First-principles data

RPBE on rescaled rev-vdW-DF2 geometries predicts that interstitial O in the Rh(100) subsurface (oxygen overlayer of 10.4 atoms/nm² (6 per cell), most loosely bound atom at its most stable interstitial site within a depth of 2.15 Å, others left adsorbed) (remark: the same calculation in rev-vdW-DF2 missed its lab check on pure metals; the layer reconstructs the surface, and other reconstructions may be lower) has an energy relative to adsorbed O of 0.87 eV.